Relaxed structures from a DFT study of interstitial Be at the threading edge (a-type) dislocation in GaN (P63mc)

They can include metastable forms and reference structures, such as a clean host or a free molecule. Learned potentials proposed many of the starting structures, and made any amorphous part.

The defect in the dipole's cell (BeGa340N340), relaxed in r2SCAN:
681
Lattice="27.1075 0 -0.0001 1.6682 27.6389 -0.0003 0 0 10.3674" pbc="T T T"
Ga 19.53 0.148 0.008
Ga 22.918 0.273 0.009
Ga 26.317 0.452 0.006
Ga 2.598 0.612 0.002
Ga 17.876 2.897 0
Ga 21.185 2.907 0.002
Ga 24.531 3.02 0.002
Ga 0.8 3.177 0
Ga 21.148 8.393 -0.001
Ga 24.278 8.467 0
Ga 22.663 11.209 0.002
Ga 25.702 11.351 0.002
Ga 21.115 13.96 0.002
Ga 24.127 14.094 0.005
Ga 27.118 14.302 0.003
Ga 2.998 14.521 -0.001
Ga 22.56 16.837 0.007
Ga 25.538 17.047 0.011
Ga 1.437 17.244 0.006
Ga 4.492 17.371 0
Ga 23.884 19.786 0.01
Ga 26.909 19.964 0.013
Ga 2.893 20.098 0.006
Ga 25.024 22.62 0.008
Ga 28.261 22.771 0.008
Ga 4.387 22.879 0.002
Ga 19.514 24.982 0.006
Ga 22.984 25.121 0.013
Ga 26.41 25.368 0.011
Ga 2.659 25.518 0.005
Ga 5.986 25.623 -0.001
N 18.018 8.406 1.946
N 21.148 8.396 1.949
N 14.918 8.508 1.943
N 24.279 8.474 1.95
N 27.381 8.63 1.945
N 11.887 8.704 1.938
N 3.285 8.849 1.93
N 9.048 9.1 1.898
N 6.104 9.218 1.882
N 19.599 11.18 1.939
N 22.659 11.221 1.944
N 16.551 11.257 1.934
N 13.552 11.448 1.932
N 25.695 11.369 1.944
N 1.586 11.581 1.938
N 10.623 11.743 1.921
N 4.528 11.849 1.919
N 7.595 11.917 1.916
N 18.089 13.992 1.922
N 21.111 13.97 1.936
N 24.116 14.112 1.943
N 15.105 14.19 1.924
N 27.104 14.326 1.945
N 12.143 14.447 1.925
N 2.983 14.543 1.936
N 6.04 14.648 1.93
N 9.12 14.618 1.926
N 19.585 16.705 1.902
N 22.553 16.836 1.941
N 16.632 16.909 1.904
N 13.671 17.174 1.918
N 1.426 17.263 1.946
N 10.648 17.345 1.928
N 4.486 17.384 1.94
N 7.574 17.413 1.935
N 18.15 19.659 1.906
N 15.249 19.898 1.893
N 2.889 20.103 1.95
N 12.228 20.072 1.923
N 6.014 20.169 1.944
N 9.138 20.16 1.936
N 17.259 22.432 1.936
N 14.018 22.74 1.922
N 7.607 22.908 1.949
N 10.82 22.864 1.94
N 19.526 0.127 1.979
N 16.177 0.178 1.969
N 22.923 0.255 1.973
N 12.759 0.401 1.963
N 26.318 0.418 1.967
N 2.597 0.581 1.965
N 9.344 0.633 1.965
N 5.979 0.701 1.967
N 17.874 2.88 1.964
N 21.182 2.886 1.967
N 14.547 2.975 1.963
N 24.532 2.996 1.964
N 0.803 3.147 1.963
N 11.142 3.188 1.966
N 4.218 3.324 1.966
N 7.679 3.441 1.978
N 19.542 5.615 1.958
N 16.289 5.658 1.958
N 22.799 5.653 1.959
N 12.997 5.79 1.961
N 26.089 5.767 1.959
N 2.315 5.934 1.96
N 9.598 6.058 1.973
N 5.74 6.207 1.968
N 25.526 17.073 1.953
N 20.948 19.584 2.033
N 23.871 19.804 1.958
N 26.903 19.976 1.955
N 25.006 22.612 1.973
N 28.253 22.759 1.963
N 4.383 22.868 1.955
N 19.511 24.971 1.987
N 23.005 25.145 1.984
N 16.018 25.252 1.955
N 26.413 25.337 1.973
N 2.658 25.492 1.964
N 12.615 25.498 1.951
N 5.984 25.604 1.96
N 9.29 25.61 1.956
N 21.676 22.396 2.107
Ga 19.523 18.478 2.544
Ga 16.621 18.726 2.542
Ga 15.521 21.718 2.542
Ga 16.195 2.04 2.591
Ga 19.525 1.99 2.595
Ga 22.882 2.096 2.596
Ga 12.805 2.246 2.591
Ga 26.257 2.249 2.597
Ga 2.546 2.418 2.596
Ga 9.373 2.487 2.595
Ga 5.964 2.559 2.596
Ga 17.905 4.728 2.592
Ga 21.177 4.734 2.593
Ga 14.615 4.821 2.59
Ga 24.472 4.833 2.593
Ga 0.692 4.977 2.592
Ga 11.247 5.025 2.596
Ga 4.096 5.161 2.594
Ga 7.724 5.296 2.636
Ga 16.432 7.5 2.591
Ga 19.577 7.458 2.593
Ga 22.736 7.495 2.594
Ga 13.323 7.62 2.591
Ga 25.886 7.601 2.594
Ga 1.878 7.749 2.592
Ga 10.291 7.831 2.595
Ga 4.867 7.953 2.588
Ga 18.052 10.242 2.589
Ga 21.14 10.232 2.593
Ga 14.993 10.347 2.587
Ga 24.221 10.311 2.595
Ga 11.988 10.548 2.585
Ga 27.266 10.468 2.593
Ga 3.153 10.68 2.587
Ga 9.065 10.904 2.587
Ga 6.073 10.992 2.584
Ga 19.594 13.003 2.587
Ga 22.652 13.047 2.594
Ga 16.544 13.085 2.58
Ga 25.673 13.206 2.594
Ga 13.549 13.288 2.579
Ga 1.558 13.418 2.591
Ga 10.587 13.561 2.583
Ga 4.537 13.653 2.589
Ga 7.574 13.714 2.586
Ga 18.058 15.801 2.567
Ga 21.102 15.779 2.593
Ga 24.108 15.939 2.592
Ga 15.078 16.022 2.568
Ga 27.09 16.164 2.597
Ga 12.114 16.275 2.576
Ga 2.988 16.364 2.593
Ga 9.096 16.435 2.584
Ga 6.037 16.464 2.589
Ga 22.498 18.643 2.588
Ga 25.448 18.909 2.605
Ga 13.692 19.009 2.564
Ga 1.379 19.093 2.598
Ga 4.468 19.21 2.592
Ga 7.574 19.239 2.586
Ga 10.661 19.173 2.578
Be 18.028 21.142 2.579
Ga 23.477 21.6 2.59
Ga 26.683 21.795 2.595
Ga 2.794 21.931 2.593
Ga 12.383 21.898 2.569
Ga 6.004 21.999 2.588
Ga 9.201 21.99 2.58
Ga 17.672 24.245 2.564
Ga 21.34 24.231 2.61
Ga 24.774 24.425 2.606
Ga 14.249 24.558 2.568
Ga 28.132 24.583 2.597
Ga 4.346 24.701 2.591
Ga 7.635 24.743 2.586
Ga 10.921 24.697 2.579
Ga 19.508 26.873 2.592
Ga 22.929 26.992 2.592
Ga 16.09 27.094 2.584
Ga 26.331 27.165 2.6
Ga 2.608 27.323 2.596
Ga 12.672 27.337 2.585
Ga 5.977 27.446 2.591
Ga 9.314 27.455 2.588
Ga 7.54 8.405 2.715
Ga 20.451 21.196 2.886
N 18.794 21.292 4.082
N 24.47 4.854 4.55
N 16.437 7.496 4.537
N 19.579 7.458 4.54
N 22.734 7.495 4.541
N 13.336 7.61 4.532
N 25.876 7.598 4.537
N 1.853 7.736 4.529
N 10.314 7.808 4.525
N 4.824 7.924 4.514
N 7.526 8.119 4.516
N 18.048 10.23 4.531
N 21.141 10.22 4.535
N 14.984 10.329 4.528
N 24.227 10.295 4.537
N 27.272 10.447 4.533
N 11.975 10.527 4.526
N 3.158 10.661 4.524
N 9.045 10.856 4.508
N 6.083 10.956 4.498
N 19.59 12.984 4.526
N 22.666 13.023 4.532
N 16.529 13.064 4.518
N 25.695 13.176 4.534
N 13.531 13.267 4.52
N 1.575 13.396 4.532
N 10.569 13.535 4.517
N 4.55 13.631 4.52
N 7.57 13.692 4.514
N 21.121 15.742 4.527
N 18.048 15.774 4.502
N 24.149 15.893 4.53
N 15.074 16.008 4.508
N 27.109 16.141 4.539
N 3.002 16.346 4.532
N 12.105 16.257 4.516
N 6.042 16.449 4.526
N 9.091 16.42 4.521
N 19.604 18.41 4.468
N 22.579 18.571 4.513
N 16.683 18.726 4.477
N 25.461 18.888 4.548
N 13.721 18.997 4.509
N 1.388 19.08 4.543
N 4.474 19.202 4.537
N 7.58 19.232 4.531
N 10.673 19.163 4.523
N 15.658 21.708 4.506
N 12.428 21.897 4.527
N 6.009 22.003 4.543
N 9.217 21.992 4.536
N 17.705 24.34 4.534
N 14.267 24.57 4.536
N 10.931 24.709 4.542
N 7.64 24.756 4.547
N 19.529 2.019 4.561
N 16.193 2.066 4.558
N 22.885 2.129 4.557
N 12.802 2.278 4.556
N 26.255 2.28 4.556
N 2.545 2.448 4.559
N 9.37 2.51 4.564
N 5.966 2.579 4.566
N 17.907 4.743 4.551
N 14.618 4.84 4.551
N 21.179 4.751 4.551
N 0.683 4.998 4.55
N 11.248 5.052 4.559
N 4.089 5.186 4.557
N 7.707 5.31 4.59
N 23.447 21.582 4.557
N 26.677 21.793 4.556
N 2.793 21.935 4.55
N 21.329 24.245 4.588
N 24.763 24.444 4.576
N 28.128 24.604 4.56
N 4.347 24.718 4.553
N 19.519 26.91 4.57
N 22.931 27.04 4.563
N 16.088 27.135 4.553
N 26.329 27.197 4.563
N 2.608 27.352 4.558
N 12.673 27.36 4.552
N 5.979 27.468 4.557
N 9.315 27.474 4.554
Ga 17.438 22.494 5.042
Ga 18.281 19.611 5.057
Ga 16.173 0.213 5.184
Ga 19.532 0.171 5.192
Ga 22.933 0.3 5.197
Ga 12.756 0.435 5.178
Ga 26.32 0.453 5.191
Ga 2.599 0.611 5.186
Ga 5.979 0.72 5.182
Ga 9.345 0.653 5.179
Ga 17.874 2.903 5.184
Ga 21.187 2.914 5.186
Ga 14.544 3.002 5.18
Ga 24.536 3.027 5.186
Ga 0.802 3.177 5.184
Ga 11.139 3.22 5.179
Ga 4.217 3.359 5.18
Ga 7.677 3.451 5.181
Ga 19.545 5.625 5.182
Ga 16.293 5.668 5.179
Ga 22.8 5.666 5.182
Ga 13.002 5.8 5.174
Ga 26.086 5.78 5.178
Ga 2.309 5.946 5.17
Ga 9.594 6.076 5.17
Ga 5.751 6.25 5.163
Ga 18.019 8.4 5.181
Ga 21.149 8.391 5.183
Ga 14.92 8.495 5.18
Ga 24.28 8.465 5.184
Ga 27.375 8.614 5.182
Ga 11.89 8.684 5.18
Ga 3.273 8.827 5.177
Ga 9.008 9.043 5.165
Ga 6.119 9.166 5.155
Ga 16.542 11.239 5.178
Ga 19.597 11.164 5.183
Ga 22.666 11.201 5.187
Ga 25.707 11.345 5.186
Ga 13.541 11.428 5.174
Ga 1.594 11.558 5.181
Ga 10.599 11.715 5.172
Ga 4.542 11.823 5.175
Ga 7.588 11.892 5.172
Ga 21.119 13.934 5.188
Ga 18.076 13.967 5.177
Ga 24.14 14.072 5.192
Ga 15.091 14.174 5.168
Ga 27.122 14.301 5.186
Ga 12.125 14.425 5.171
Ga 3 14.521 5.183
Ga 6.044 14.633 5.178
Ga 9.109 14.601 5.175
Ga 19.581 16.64 5.198
Ga 22.604 16.749 5.208
Ga 16.637 16.904 5.155
Ga 25.547 17.045 5.196
Ga 1.442 17.244 5.191
Ga 13.667 17.157 5.163
Ga 10.644 17.33 5.172
Ga 4.494 17.372 5.184
Ga 7.575 17.403 5.178
Ga 23.885 19.766 5.231
Ga 15.313 19.881 5.151
Ga 26.91 19.96 5.202
Ga 2.893 20.097 5.19
Ga 12.255 20.059 5.166
Ga 6.02 20.165 5.183
Ga 9.149 20.154 5.176
Ga 25.027 22.617 5.218
Ga 14.097 22.731 5.152
Ga 28.252 22.77 5.195
Ga 4.385 22.878 5.185
Ga 7.617 22.914 5.178
Ga 10.848 22.866 5.169
Ga 19.518 25.04 5.21
Ga 23.033 25.233 5.232
Ga 16.025 25.289 5.172
Ga 26.416 25.369 5.201
Ga 2.659 25.517 5.19
Ga 12.624 25.512 5.171
Ga 5.988 25.622 5.183
Ga 9.295 25.625 5.177
Ga 21.049 19.157 5.368
Ga 21.978 22.585 5.352
N 18.222 19.599 6.987
N 17.339 22.506 7.011
N 12.758 0.404 7.145
N 2.598 0.581 7.149
N 9.345 0.632 7.148
N 17.874 2.883 7.148
N 14.547 2.976 7.148
N 24.535 3 7.149
N 0.803 3.147 7.147
N 11.142 3.189 7.149
N 4.218 3.324 7.15
N 19.542 5.617 7.142
N 16.289 5.66 7.142
N 22.8 5.654 7.143
N 12.997 5.79 7.145
N 26.091 5.768 7.143
N 2.316 5.934 7.144
N 18.018 8.408 7.13
N 21.148 8.397 7.133
N 14.918 8.509 7.128
N 24.28 8.473 7.133
N 27.382 8.629 7.129
N 11.887 8.705 7.121
N 3.286 8.848 7.114
N 9.049 9.101 7.081
N 6.104 9.217 7.065
N 19.599 11.181 7.123
N 22.66 11.219 7.128
N 16.552 11.259 7.119
N 13.554 11.45 7.116
N 25.698 11.366 7.128
N 1.588 11.579 7.122
N 10.624 11.745 7.105
N 4.529 11.849 7.103
N 7.596 11.917 7.099
N 18.092 13.997 7.109
N 21.116 13.967 7.119
N 24.124 14.104 7.129
N 15.108 14.194 7.106
N 27.108 14.322 7.128
N 12.146 14.45 7.109
N 2.986 14.542 7.119
N 6.042 14.648 7.114
N 9.122 14.619 7.11
N 19.596 16.716 7.115
N 22.581 16.823 7.133
N 16.644 16.914 7.087
N 25.537 17.066 7.134
N 13.68 17.179 7.102
N 1.433 17.262 7.13
N 10.654 17.346 7.112
N 4.49 17.384 7.124
N 7.578 17.413 7.118
N 21.027 19.531 7.124
N 23.903 19.798 7.149
N 15.291 19.903 7.087
N 26.919 19.974 7.139
N 2.897 20.103 7.133
N 12.246 20.072 7.106
N 6.02 20.169 7.127
N 9.147 20.159 7.12
N 14.058 22.735 7.103
N 28.26 22.758 7.144
N 4.387 22.869 7.138
N 7.614 22.907 7.132
N 10.835 22.862 7.122
N 16.02 25.261 7.138
N 2.661 25.492 7.148
N 12.619 25.495 7.134
N 5.987 25.603 7.143
N 9.293 25.609 7.139
N 19.532 0.138 7.161
N 16.181 0.18 7.155
N 22.928 0.266 7.159
N 26.32 0.419 7.151
N 5.98 0.7 7.151
N 21.184 2.89 7.151
N 7.679 3.441 7.161
N 9.598 6.058 7.156
N 5.74 6.207 7.152
N 21.838 22.448 7.157
N 25.025 22.6 7.156
N 19.518 24.982 7.181
N 23.02 25.179 7.187
N 26.418 25.339 7.156
Ga 16.672 18.734 7.724
Ga 13.716 19.015 7.75
Ga 15.58 21.723 7.723
Ga 12.403 21.898 7.749
Ga 16.197 2.041 7.776
Ga 19.526 1.995 7.781
Ga 22.885 2.101 7.783
Ga 12.804 2.248 7.775
Ga 26.257 2.25 7.781
Ga 2.546 2.418 7.78
Ga 9.373 2.487 7.779
Ga 5.964 2.558 7.78
Ga 17.904 4.729 7.776
Ga 21.177 4.736 7.778
Ga 14.615 4.822 7.774
Ga 24.473 4.835 7.778
Ga 0.692 4.977 7.776
Ga 11.247 5.026 7.78
Ga 4.096 5.161 7.778
Ga 7.723 5.297 7.819
Ga 16.432 7.501 7.775
Ga 19.577 7.459 7.777
Ga 22.737 7.495 7.778
Ga 13.324 7.621 7.775
Ga 25.887 7.602 7.778
Ga 1.879 7.749 7.776
Ga 10.291 7.831 7.779
Ga 4.868 7.952 7.772
Ga 18.053 10.244 7.774
Ga 21.14 10.232 7.778
Ga 14.994 10.349 7.771
Ga 24.222 10.31 7.78
Ga 11.989 10.549 7.768
Ga 27.268 10.466 7.778
Ga 3.155 10.679 7.771
Ga 9.066 10.905 7.771
Ga 6.074 10.992 7.768
Ga 19.596 13.005 7.773
Ga 22.655 13.046 7.781
Ga 16.547 13.089 7.766
Ga 25.678 13.201 7.781
Ga 13.552 13.291 7.762
Ga 1.561 13.416 7.775
Ga 10.59 13.563 7.767
Ga 4.539 13.652 7.773
Ga 7.576 13.714 7.77
Ga 18.069 15.81 7.767
Ga 21.117 15.779 7.781
Ga 24.123 15.932 7.793
Ga 15.088 16.027 7.752
Ga 27.097 16.161 7.781
Ga 12.121 16.279 7.76
Ga 2.993 16.363 7.778
Ga 9.1 16.436 7.768
Ga 6.04 16.464 7.773
Ga 19.616 18.526 7.792
Ga 22.52 18.658 7.83
Ga 25.466 18.904 7.794
Ga 1.389 19.092 7.784
Ga 4.474 19.21 7.776
Ga 7.58 19.239 7.769
Ga 10.673 19.175 7.762
Ga 23.446 21.591 7.81
Ga 26.689 21.794 7.787
Ga 2.799 21.931 7.777
Ga 6.008 21.999 7.771
Ga 9.209 21.99 7.762
Ga 21.345 24.15 7.832
Ga 17.68 24.297 7.761
Ga 24.774 24.416 7.79
Ga 14.253 24.558 7.756
Ga 28.134 24.582 7.782
Ga 4.347 24.701 7.775
Ga 7.637 24.742 7.769
Ga 10.925 24.695 7.762
Ga 19.523 26.877 7.784
Ga 22.932 27.002 7.799
Ga 16.088 27.104 7.769
Ga 26.331 27.165 7.785
Ga 2.609 27.323 7.78
Ga 12.673 27.336 7.768
Ga 5.977 27.445 7.775
Ga 9.315 27.454 7.771
Ga 7.541 8.406 7.899
Ga 18.476 21.247 7.851
N 19.529 2.006 9.747
N 16.195 2.06 9.743
N 22.879 2.114 9.744
N 12.8 2.281 9.74
N 26.254 2.28 9.74
N 2.544 2.449 9.742
N 9.369 2.513 9.748
N 5.965 2.581 9.749
N 17.908 4.739 9.735
N 21.178 4.746 9.736
N 14.619 4.838 9.735
N 24.467 4.849 9.734
N 0.682 4.998 9.734
N 11.248 5.053 9.742
N 4.088 5.187 9.741
N 16.439 7.496 9.721
N 19.579 7.457 9.724
N 22.734 7.495 9.725
N 13.338 7.611 9.716
N 25.874 7.598 9.722
N 1.852 7.737 9.713
N 10.314 7.808 9.709
N 4.824 7.925 9.698
N 7.526 8.12 9.7
N 18.05 10.233 9.716
N 21.14 10.223 9.72
N 14.988 10.332 9.712
N 24.224 10.299 9.721
N 27.268 10.45 9.718
N 11.976 10.526 9.709
N 3.156 10.661 9.708
N 9.045 10.855 9.691
N 6.082 10.956 9.682
N 19.593 12.993 9.711
N 22.659 13.032 9.718
N 16.538 13.075 9.704
N 25.685 13.185 9.721
N 13.531 13.265 9.703
N 1.572 13.395 9.716
N 10.568 13.534 9.7
N 4.549 13.631 9.704
N 7.569 13.691 9.698
N 18.071 15.809 9.695
N 21.117 15.763 9.708
N 24.12 15.92 9.728
N 15.069 16 9.69
N 27.104 16.14 9.724
N 3 16.345 9.717
N 12.102 16.254 9.699
N 6.04 16.449 9.71
N 9.089 16.418 9.705
N 19.634 18.541 9.714
N 16.658 18.712 9.657
N 25.467 18.88 9.734
N 13.701 18.992 9.689
N 1.39 19.079 9.729
N 4.474 19.201 9.721
N 7.577 19.23 9.714
N 10.664 19.161 9.705
N 18.581 21.336 9.662
N 15.555 21.727 9.682
N 26.704 21.798 9.746
N 2.802 21.935 9.734
N 12.389 21.898 9.706
N 6.008 22.003 9.726
N 9.204 21.991 9.718
N 17.659 24.328 9.737
N 14.247 24.58 9.721
N 28.131 24.606 9.745
N 4.347 24.719 9.737
N 10.923 24.712 9.726
N 7.637 24.758 9.731
N 16.08 27.142 9.736
N 26.329 27.197 9.747
N 2.608 27.354 9.742
N 12.668 27.366 9.734
N 5.978 27.47 9.74
N 9.313 27.477 9.737
N 7.706 5.311 9.773
N 22.503 18.64 9.752
N 23.536 21.604 9.761
N 21.305 24.105 9.806
N 24.772 24.449 9.756
N 19.519 26.884 9.759
N 22.915 26.99 9.764
Ga 5.75 6.25 10.347
Ga 9.008 9.043 10.349
Ga 6.119 9.166 10.338
Ga 19.614 16.744 10.345
Ga 16.63 16.902 10.334
Ga 13.665 17.155 10.344
Ga 21.009 19.777 10.344
Ga 15.289 19.888 10.316
Ga 12.242 20.06 10.348
Ga 21.626 22.143 10.339
Ga 14.041 22.739 10.331
Ga 16.175 0.202 10.364
Ga 12.752 0.438 10.363
Ga 5.977 0.722 10.366
Ga 9.342 0.656 10.363
Ga 14.545 3 10.363
Ga 11.139 3.222 10.363
Ga 4.216 3.36 10.364
Ga 7.676 3.453 10.364
Ga 19.545 5.624 10.365
Ga 16.295 5.667 10.362
Ga 22.799 5.664 10.365
Ga 13.003 5.8 10.357
Ga 26.083 5.778 10.362
Ga 2.307 5.946 10.354
Ga 9.594 6.076 10.353
Ga 18.02 8.402 10.365
Ga 14.922 8.497 10.364
Ga 27.373 8.615 10.366
Ga 11.891 8.683 10.363
Ga 3.272 8.827 10.36
Ga 16.546 11.247 10.361
Ga 19.597 11.171 10.365
Ga 13.541 11.427 10.358
Ga 1.592 11.558 10.365
Ga 10.599 11.714 10.355
Ga 4.542 11.823 10.358
Ga 7.588 11.892 10.356
Ga 18.088 13.994 10.356
Ga 15.09 14.171 10.351
Ga 12.125 14.424 10.353
Ga 6.043 14.632 10.362
Ga 9.108 14.6 10.358
Ga 10.642 17.329 10.355
Ga 7.573 17.402 10.362
Ga 18.208 19.62 10.355
Ga 6.018 20.165 10.366
Ga 9.143 20.154 10.358
Ga 17.289 22.494 10.356
Ga 7.611 22.915 10.362
Ga 10.827 22.869 10.353
Ga 16.01 25.297 10.355
Ga 12.614 25.521 10.355
Ga 9.291 25.628 10.361
